Simulation summary

hexagonal AlN(11-20)/monoclinic InTaO₄(010) heterojunction
functional: r²SCAN+rVV10 with HSE06 band edges
valence offset (film less substrate): 0.921 eV
conduction offset (film less substrate): 1.21 eV

antiperovskite Ti₃InN(100) grown on perovskite Ti₃AlC(100)
functional: r²SCAN+rVV10
work of separation: 5.01 J/m²
shortest distance across: 2.11 Å
contact potential: -0.738 eV

Im-3m Nb(110) on Ia-3 In2O3(110)
functional: r²SCAN+rVV10 with HSE06 band edges
remark: this method failed a lab check: a barrier's change between two metals on one substrate
electron barrier: -0.561 eV
hole barrier: 3.16 eV

monoclinic Nb₂O₅(100)/hexagonal WSe₂(0001) heterojunction
functional: r²SCAN+rVV10 with HSE06 band edges
valence offset (film less substrate): -3.13 eV
conduction offset (film less substrate): -0.438 eV

P63/mmc PtSb(10-11) on P42/mnm SnO2(110), fit 2
functional: r²SCAN+rVV10 with HSE06 band edges
remark: this method failed a lab check: a barrier's change between two metals on one substrate
electron barrier: 0.0244 eV
hole barrier: 2.83 eV

MgHgSe₂ (Pmn2₁)
functional: HSE06 with spin-orbit coupling where it matters, at 300 K
density-of-states mass of the electrons in HSE06: 0.14 mₑ

Fm-3m Al(111) on Pm-3m TaIr3(111)
functional: r²SCAN+rVV10
work of separation: 5.00 J/m²
shortest distance across: 2.54 Å
contact potential: -1.39 eV

P63/mmc Pt2B(0001) on F-43m CdSe(110)
functional: r²SCAN+rVV10
shortest distance across: 2.50 Å
interface dipole: 0.633 eV

4H SiC(10-10)/hexagonal GaN(10-10) heterojunction
functional: r²SCAN+rVV10 with HSE06 band edges
valence offset (film less substrate): 0.473 eV
conduction offset (film less substrate): 0.415 eV

hexagonal MoS₂(0001)/orthorhombic PtF₄(110) heterojunction, coincidence cell 3
functional: r²SCAN+rVV10 with HSE06 band edges
valence offset (film less substrate): 1.53 eV
conduction offset (film less substrate): -0.327 eV

trigonal AgScSe₂(0001)/hexagonal MoSe₂(0001) heterojunction, coincidence cell 2
functional: r²SCAN+rVV10 with HSE06 band edges
valence offset (film less substrate): 1.06 eV
conduction offset (film less substrate): 1.01 eV

I4/mmm BaO2(001) on Fd-3m Si(100), fit 2
functional: r²SCAN+rVV10 with HSE06 band edges
valence offset (film less substrate): -0.389 eV
conduction offset (film less substrate): 2.35 eV

amorphous Hf0.9Al0.1O1.95 on 4H-SiC
functional: DFT-r2SCAN
remark: a learned potential made the glass
insulator density: 8.42 g/cm³
insulator's optical permittivity: 4.00

InP₀.₀₆₂₅As₀.₉₃₇₅/In₀.₆₂₅Ga₀.₃₇₅As₀.₃₇₅P₀.₆₂₅ heterojunction, coherently strained to (001)-oriented InAs₀.₅P₀.₅
functional: HSE06 + SOC
electron barrier from the first layer into the second: 0.328 eV
hole barrier from the first layer into the second: 0.127 eV
calculated first layer's gap: 0.375 eV
calculated second layer's gap: 0.830 eV

Pm-3m YZn(100) on C2/c BiVO4(010)
functional: r²SCAN+rVV10
remark: this method failed a lab check: work of separation
work of separation: 3.73 J/m²

amorphous Hf0.7Sc0.3O1.35N0.34 on GaN
functional: dielectric-dependent PBE0
remark: a learned potential made the glass
calculated insulator gap: 4.58 eV

fcc Ag(100) grown on cubic V₃Ge(100)
functional: r²SCAN+rVV10
work of separation: 2.50 J/m²
shortest distance across: 2.56 Å
contact potential: 0.605 eV

fcc Al(110) grown on orthorhombic Ag₃PSe₄(010)
functional: r²SCAN+rVV10
shortest distance across: 2.37 Å
interface dipole: -0.871 eV

fcc Pt(110) grown on tetragonal AgAlS₂(101)
functional: r²SCAN+rVV10
remark: this method failed a lab check: work of separation
work of separation: 2.07 J/m²

orthorhombic Gd₃NbO₇(100) grown on cubic GaSb(110)
functional: r²SCAN+rVV10
work of separation: 0.984 J/m²
shortest distance across: 1.85 Å
interface dipole: -2.02 eV

tetragonal MoO₂(100) grown on antifluorite Li₂O(111), coincidence cell 2
functional: r²SCAN+rVV10
shortest distance across: 2.02 Å
interface dipole: 2.09 eV

orthorhombic ScAlO₃(100) grown on tetragonal HfO₂(100), coincidence cell 2
functional: r²SCAN+rVV10
work of separation: 2.27 J/m²
shortest distance across: 1.99 Å
interface dipole: -0.0492 eV

cubic Na₂Se(111)/cubic BaSnO₃(110) heterojunction
functional: r²SCAN+rVV10 with HSE06 band edges
valence offset (film less substrate): 2.29 eV
conduction offset (film less substrate): 2.65 eV

hexagonal Hf₅Si₃(10-11) grown on hexagonal Ho(0001)
functional: r²SCAN+rVV10
work of separation: 3.01 J/m²
shortest distance across: 2.79 Å
contact potential: 0.576 eV